DFT results

Crystal  Space group  System  Theory  Remark  Defect formation energy [eV]
ordered W0.5Mo0.5Al  P4mm, #99  neutral Mo vacancy, 32-atom supercell, elemental reference states  MS0  doubtful: it includes the strain energy of another functional's geometry  3.37
GaY6Sb2  P31m, #157  neutral Sb vacancy, 27-atom supercell, elemental reference states  SevenNet-0 (machine-learned potential)  -  3.15
NbHg2F6  P-31m, #162  neutral Hg vacancy, 27-atom supercell, elemental reference states  r2SCAN+SOC  doubtful: it includes the strain energy of another functional's geometry  0.34
SiGe  P63mc  neutral Si vacancy (site 2 of 3), 36-atom cell, Ge-rich  TM  doubtful: it includes the strain energy of another functional's geometry  3.35
Pt5InBi  P4/mmm  neutral In vacancy, 28-atom cell, from the pure elements  DFT-HSE06  doubtful: it includes the strain energy of another functional's geometry  3.22
MnCoPtAl  F-43m  neutral Al-on-Mn antisite, 32-atom cell, from the pure elements  DFT-PBEsol  -  -1.04
Al3CuNb2  R-3m, #166  neutral Cu on the Al site, 24-atom supercell, elemental reference states  optB88-vdW  doubtful: it includes the strain energy of another functional's geometry  0.77
CuAgScY  P4mm, #99  neutral Ag on the Y site, 32-atom supercell, elemental reference states  DFT (LDA)  doubtful: it includes the strain energy of another functional's geometry  1.00
Pt5Co3  Cmmm, #65  neutral Pt vacancy (site 3 of 3), Co-rich limit, 32-atom supercell  DFT-r2SCAN  doubtful  1.76
AlSc4YN6  Pmm2, #25  neutral Y vacancy, 48-atom supercell, elemental reference states  optB86b-vdW  doubtful: it includes the strain energy of another functional's geometry  8.29
ZnAuY2  Fm-3m, #225  neutral Zn on the Au site, 32-atom supercell, elemental reference states  SG4  doubtful: it includes the strain energy of another functional's geometry  0.90
Ga3ZnCu4Ca2  P-4m2, #115  neutral Cu vacancy (site 3 of 3), 30-atom supercell, elemental reference states  DFT-r2SCAN  -  0.54